| compound | system | theory | remark | result |
|---|---|---|---|---|
| a free-standing (111) film of 5 cation layers cut from polar orthorhombic (Pca21) HfO2 | polar axis c, with 1 × (O added as a peroxide) on each face per 45 Å² cell | r²SCAN+rVV10 | not checked against measurements | E_rel of the parent crystal (reference: bulk monoclinic P21/c) 44.8 meV per cation; vacuum level difference between the polar faces (positive minus negative) -2.51 eV; change in ionization potential relative to the bare film (from the bulk VBM, averaged over both surfaces) 0.29 eV |
| a free-standing (101) film of 8 cation layers cut from polar orthorhombic (Pca21) ZrO2 | polar axis c, with 1 × (O replaced by 2 F) on each face per 37 Å² cell, faces named by its polarization as cut | one-shot HSE06 on r²SCAN+rVV10 orbitals and geometries | not checked against measurements | E_rel of the parent crystal (reference: bulk monoclinic P21/c) 62.4 meV per cation |